Simulation summary

r2SCAN+rVV10 run on a free-standing (001) film of 6 cation layers cut from tetragonal (P42/nmc) ZrO2, indexed on a 3.6 × 3.6 × 5.2 Å cell, with 1 × (3 O replaced by 2 N) on each face per 26 Å² cell (remark: the same calculation in HSE06 missed its lab check; it may have no barrier to the lower form; only metastable; the k-mesh can miss a band edge) finished: bulk-referenced ionization potential (average of the two surfaces) = 6.14 eV
one-shot HSE06 on r2SCAN+rVV10 orbitals and geometries run on a free-standing (001) film of 6 cation layers cut from tetragonal (P42/nmc) Hf0.5Zr0.5O2, indexed on a 3.6 × 3.6 × 5.2 Å cell, Hf and Zr in alternate planes, at -1.5% biaxial strain, bare (remark: this method missed its lab check; the k-mesh can miss a band edge) finished: bulk-referenced ionization potential (average of the two surfaces) = 8.94 eV
HSE06 on r2SCAN+rVV10 geometries run on a free-standing (110) film of 8 cation layers cut from monoclinic (P21/c) HfO2, in-plane lattice relaxed, with areas as cut, bare (remark: this method missed its lab check; the k-mesh can miss a band edge) finished: bulk-referenced ionization potential (average of the two surfaces) = 6.91 eV